## Fe1 Ga1 Mo1 [I4mm], (100) surface, 7.1 Å thick
DFT-LDA results
remark: doubtful: it includes the strain energy of another functional's geometry
E<sub>surf</sub>: 3.1 J m-2

## Ni1 P1 S3 [C2/m], sheet, 1-layer-thick film
PBE+D3(BJ) results
remark: not the ground state; doubtful: the smearing may have much effect on the result
magnetic moment per atom: 0.4 Bohr magnetons per atom